Simulation summary

Compound & Symmetry & Method & Result \\
\hline
strontium lanthanum yttrium telluride (SrLa$_4$Y$_3$Te$_8$) & R$\bar{3}$m & r²SCAN+rVV10 & field gradient Vzz (Sr) 0.02 ×10²¹ V/m²; field gradient Vzz (Y) 0.23 ×10²¹ V/m²; field gradient's asymmetry (Y) 0.56 \\
ZnIn2Sn & P4/mmm & r²SCAN & colour CIELAB (L*) 96; colour CIELAB (a*) 0.00; colour CIELAB (b*) 0.00; colour CIELAB (C*) 0.00 \\
GaHf$_4$N$_2$P & P$\bar{6}$m2 & r²SCAN & states at the Fermi level per eV per atom of its element (Hf 5d) 0.43; states at the Fermi level per eV per atom of its element (Ga 4s) 0.036; states at the Fermi level per eV per atom of its element (Ga 4p) 0.30; states at the Fermi level per eV per atom of its element (P 3p) 0.063; states at the Fermi level per eV per atom of its element (N 2p) 0.062 \\
hafnium iron ruthenium germanide (HfFeRuGe) & F$\bar{4}$3m & r²SCAN & energy above hull 227 meV/atom; cohesive energy 5.69 eV/atom; density 11.98 g/cm³; formation energy with spin-orbit coupling -0.388 eV/atom \\
C7H5FN3S4 & P-421m & r²SCAN+rVV10 & volume 12.1 Å³ per atom \\
intermetallic Fe$_2$PtAu & P4/mmm & r²SCAN & mean Bader charge (Fe) 0.71 e; mean Bader charge (Pt) -0.80 e; mean Bader charge (Au) -0.62 e \\
intermetallic Ca$_2$Ir$_2$InGa$_3$ & Cm & r²SCAN & states at the Fermi level 0.49 per eV per atom \\
intermetallic Cu$_4$ZnIn & F$\bar{4}$3m & r²SCAN & plasma frequency 7.75 eV; rms Fermi velocity 8.77 ×10⁵ m/s; resistivity times mean free path 7.84 ×10⁻¹⁶ Ω m² \\